PBE gives CdZnSSe (Cm) a d_min(Cd–first shell) of 2.549 Å and a longest Cd bond length in the first coordination shell of 2.680 Å.